Calculated properties

| Crystal | Case | Theory | Remark | Initial-state contribution to the Ga 1s binding energy shift from the average over Ga atoms in the defect-free film [eV] | Initial-state ΔBE(Ga 1s) vs. the same atom without the defect [eV] |
|---|---|---|---|---|---|
| amorphous InGaZnO4 of low density (5.24 g/cm³) | Ga atom (bonded to 4 O; 2.06 Å from the defect) at an O vacancy holding one H (charge +1; as H on metal; the missing O was bonded to 2 Ga and 1 Zn; nearest metals Ga at 1.8 Å, Ga at 2.1 Å, Zn at 2.7 Å, In at 3.6 Å and In at 3.9 Å) | DFT-r2SCAN | not checked against measurements; a learned potential made the glass; without the cell's charged background, about 0.2 eV higher per unit of positive charge; with the core hole its sign may differ | 0.79 | 0.49 |